With r2SCAN+rVV10, we obtain for As1 Cl1 Ti1 (P3m1) (+2% (0001) biaxial strain) a mean atomic volume of 22.2 Å^3/atom.